distorted cubic TaN(100), bare, (cyclopentadienyl)trimethoxohafnium adsorbed, supercell area of 1.54 nm²; r2SCAN+rVV10 (remark: the ideal slab's distortion is peculiar to this cell); shortest Hf–N distance between the molecule and the surface (Hf in the molecule, N in the surface): 2.22 Å; shortest O–Ta distance between the molecule and the surface (O in the molecule, Ta in the surface): 2.10 Å; percentage elongation of the most stretched Hf-O bond of the adsorbate: 18 %; net Bader charge of the adsorbed molecule: -0.60 e